Within r2SCAN, substitutional Fe on the Al site at the Al-core 90° Shockley partial in aluminium arsenide in F-43m (Burgers vector 1/6⟨112⟩, line along ⟨110⟩, glide plane (111), core structure: glide set, with the double-period reconstruction, one defect per 16.1 Å of line) is found to have a Fe nearest-neighbour distance at the dislocation core (q = +1) of 2.37 angstrom, a Löwdin charge on Fe at the dislocation core in charge state +1 of 0.98 e, a Hirshfeld magnetic moment of Fe at the dislocation core in charge state +1 of 3.38 μB, a core-centre distance of the minimum-energy site, charge +1 of 0.7 angstrom and a ΔV/V (Voronoi) of its most favorable site in the clean core (q = +1) of 2.3 %.

Fe on Ga's site at the As core of the Lomer edge dislocation in GaAs in F-43m (Burgers vector 1/2⟨110⟩, line along ⟨110⟩, glide plane (001), core structure: 5/7 ring, one defect per 16.0 Å of line) was studied in r2SCAN (remark: the crystal between the cell's cores is strongly sheared), where its Fe nearest-neighbour distance at the dislocation core (q = -1) equals 2.50 angstrom, its Löwdin charge on Fe at the dislocation core in charge state -1 equals 0.99 e, its Hirshfeld magnetic moment of Fe at the dislocation core in charge state -1 equals 3.48 μB, its core-centre distance of the minimum-energy site, charge -1 equals 3.2 angstrom and its ΔV/V (Voronoi) of its most favorable site in the clean core (q = -1) equals 18.9 %.